Simulation summary

When Co7Ni5 in Pmm2, no. 25 (under uniaxial strain of +1% in the [001] direction) is calculated with r2SCAN meta-GGA, the net magnetization is 1.34 μB/atom.